DFT results

## Y2Zr8O19 [P-4m2], holes
r2SCAN+SOC results
remark: The holes are so heavy that they may hop rather than move in bands, which the calculation assumes
S at carrier concentration 1e+18 cm⁻³ and T = 300 K: 685 μV/K
S at carrier concentration 1e+19 cm⁻³ and T = 300 K: 487 μV/K
S at carrier concentration 1e+20 cm⁻³ and T = 300 K: 288 μV/K
S at carrier concentration 1e+21 cm⁻³ and T = 300 K: 87 μV/K